Computed values

LaIr2B2N in I4/mmm by DFT-PBEsol → bulk elastic modulus 245 GPa
orthorhombic SiS2 in Ibam, -1.5% uniaxial strain along [100] by HSE06+D3 → lowest zone-center optical phonon frequency (negative if imaginary) 68.13 1/cm
RbLiSnCl6 in P312 by DFT (r2SCAN) (remark: without LO-TO splitting) → highest phonon wavenumber at q = 0 (without LO–TO splitting) 320 1/cm
Ti3Ru3IrRh2Al3 in Imm2 by optB88-vdW (remark: doubtful: it includes the strain energy of another functional's geometry) → excess enthalpy over a mechanical mixture of F-43m TiRuRhAl and F-43m TiRuIrAl 0.466 meV per atom
ScGe2GaSe5 in P3m1 by hybrid DFT (HSE06) → N(E) within ~0.2 eV of EF 0.286 states/eV per atom
Sc4C3 in I-43d by DFT (r2SCAN) → E_form -0.71 eV per atom
CoCu2In2 in P3m1, at 16 GPa by DFT (r2SCAN) → cell volume per atom 14.6 Å³/atom
Cd3Y6Al2In in Immm by HSE12s → N(E) within ~0.4 eV of EF 0.528 states/eV per atom
BaCuInSi2 in I-4m2 by DFT-PBEsol → E_form -0.25 eV per atom
Sn2PtSSe5 in P3m1, at 4 GPa by r²SCAN+rVV10 → lowest zone-center optical phonon frequency (negative if imaginary) 32.88 1/cm
LiBaSb in P63/mmc by SOGGA11-X → calculated band gap Eg 2.62 eV
Ti3MoC4 in R-3m by GFN1-xTB (tight binding) → lowest zone-center optical phonon frequency (negative if imaginary) 94.32 1/cm
SrCa3Pb6Ga2 in R3m, on the lattice of SrCa3Mg6Ga2 by DFT-PBEsol → calculated band gap Eg 0.00 eV
PbCdSn2Sb4 in I-4, +1.6% biaxial strain in the (001) plane, other dimensions held by DFT-PBEsol (remark: without LO-TO splitting) → highest phonon wavenumber at q = 0 (without LO–TO splitting) 160 1/cm
Al2B3N5 in Imm2, at 9 GPa by hybrid DFT (HSE06) → calculated band gap Eg 4.46 eV
InSb-I, +2.4% uniaxial strain along [001] by DFT-PBEsol → lowest zone-center optical phonon frequency (negative if imaginary) 170.7 1/cm, mean κ_lat (T = 300 K) 13.71 W m-1 K-1, κL perpendicular to c at 300 K 13.56 W m-1 K-1, c-axis κ_lat at 300 K 14.00 W m-1 K-1, mean phonon thermal conductivity κph at 300 K, excluding phonon-isotope scattering 13.79 W m-1 K-1; vs experiment: InSb (F-43m): thermal conductivity 0.16 W/(cm K) (300 K, lattice part, n-type); unstrained InSb (F-43m): thermal conductivity 15.5 W/(m K); unstrained InSb (sphalerite, F-43m): thermal conductivity 16 W/(m K) (300 K)
YPt3P in P4mm, -3% biaxial strain in the (001) plane, other dimensions held by DFT-PBEsol → lowest zone-center optical phonon frequency (negative if imaginary) 91.53 1/cm
SrGeF6 in Fm-3m, +2.4% biaxial strain in the (111) plane by DFT (r2SCAN) → static dielectric constant 4.3
Sr3Li2Mg2P4 in P-3m1 by DFT-PBEsol → bulk elastic modulus 52 GPa
Rb3TaSeTe3 in R3m, on the lattice of K3TaSeTe3 by DFT (r2SCAN) (remark: without LO-TO splitting) → highest phonon wavenumber at q = 0 (without LO–TO splitting) 284 1/cm
CsKPbF6 in P3m1, -3% biaxial strain in the (0001) plane, other dimensions held by DFT-PBEsol (remark: without LO-TO splitting) → highest phonon wavenumber at q = 0 (without LO–TO splitting) 501 1/cm
Au2AgIn in C2/m by BEEF-vdW → calculated band gap Eg 0.00 eV
Li3UO4 in I4/mmm by LDA+U → net magnetization 0.12 μB per atom
Y4O in Pm-3m by DFT (r2SCAN) → cell volume per atom 24.4 Å³/atom